Simulation summary

Crystal  Symmetry  Case  Theory  Remark  Result
vapor-phase ligand metathesis of CoCl2 with SiH2Cl2 giving CoHCl and SiHCl3  -  -  ωB97X-D3(BJ)  -  entropy change of the reaction at 298 K and 1 bar 0.4 J/(mol K); reaction zero-point energy change ΔE_ZPE -5.6 kJ mol⁻¹
Ru2Al3  I4/mmm  substitutional vanadium impurity at the aluminum site, the lowest of the inequivalent sites, rich limits set by the pure elements or spontaneous vacancies, ignoring other compounds  RPBE on r2SCAN geometries  not checked against measurements  V impurity formation energy in the Ru-rich limit, referenced to bulk V -0.68 eV; V impurity formation energy in the Al-rich limit, referenced to bulk V 0.44 eV
GaAlSb2  P-4m2  Sr_{Ga} center, an ordered alloy  r2SCAN+rVV10  -  Bader charge on Sr for defect charge state q = 0 1.39 e; Bader charge on Sr for defect charge state q = -1 1.40 e
fluorinated ZnO(10-10) (wurtzite) with F at 11.9 per nm²  -  surface Zn atom (bonded to 2 O and F, and to F of the adsorbate; 2.7 Å below the adsorbate-free surface's top heavy atom) beside reacted WF6 (split into F5W (on O and Zn) and F (on Zn)), coverage 0.75 per nm²  r2SCAN ΔSCF on r2SCAN+rVV10 geometries  its lab check passed, but had no case like this; the surface is metastable, as it has a lower form; other products may be lower  Zn 2p3/2 BE shift from the substrate signal 0.74 eV; Zn 2p3/2 core-level shift excluding final-state screening, relative to the same line of the substrate 0.29 eV; final-state component of the Zn 2p3/2 CLS (referenced to the substrate line) 0.45 eV
the second transition state in the aqueous cleavage of the Hf-N bond of HfF3-NH2 (a cluster model of the oxidised surface of a nitride of Hf) by HF2⁻  -  3 further explicit waters, etchant at 1 mol/L, a path on which the metal first binds the new group; at this point: Hf-F forms  ωB97M-V/SMD//B3LYP-D4  -  Hf-N Wiberg bond order (bond to the leaving group) 0.36; central Hf atomic charge (IAO) 1.88 e; leaving N atom charge (IAO) -0.80 e; Hf-F WBO (bond being formed) 0.11
Ir(acac)2* on the Ir(100) surface  -  acac: acetylacetonate  rev-vdW-DF2  this method missed its lab check  formation energy (reference phases: Ir(s), CH4(g), H2O(g), H2(g)) 8.27 eV
gaseous GaMe2(hmds)  -  name: (bis(trimethylsilyl)amido)dimethylgallium  binary-encounter-Bethe (BEB) theory on G0W0 levels//ωB97X-D3(BJ)  this method missed its lab check  maximum total EI cross section 38.2 Å²
dititanium nitride (Ti2N)  P42/mnm  vacancy-assisted calcium migration, on Ti's site, paired with a vacancy of Ti  r2SCAN meta-GGA  -  μ(Ca) at the transition state 0 μ_B; relaxation volume at the saddle point 6.7 Å^3; nearest calcium-nitrogen distance at the transition state 2.22 Å; nearest calcium-titanium distance at the transition state 2.82 Å
moly disilicide (MoSi2)  I4/mmm  Mg_{Mo} center  r2SCAN meta-GGA  not checked against measurements; may not be converged with the cell's size  heat of solution of magnesium (references: bulk Mg and bulk Mo) 3.61 eV
gas-phase BCl2(2,4-pentanedionato) → BCl2 + 2,4-pentanedionato  -  acac: acetylacetonato  CCSD(T)//ωB97X-D3(BJ)  not checked against measurements  D_0 5.74 eV
O vacancy with 2 added H atoms near the monoclinic HfO2(001)/amorphous SiO2 interface  -  6.2 Å into the amorphous SiO2 from interface 1  HISS  one site in one model; a metastable level in HSE06; its depth differs with its charge; the same calculation in HSE06 missed its lab check  ε(+2/+1) − E_VBM (monoclinic HfO2) 4.59 eV; ε(+1/0) − E_VBM (monoclinic HfO2) 0.99 eV
CH3Br/D0_23-ZrAl3(110) (Al-terminated)  -  -  rev-vdW-DF2  -  ΔZPVE on adsorption 0.01 eV; Bader net charge Q_ads -0.06 e; Δφ on adsorption at 1.47 nm² per adsorbate -0.40 eV; highest-frequency harmonic mode of the adsorbate 3108 1/cm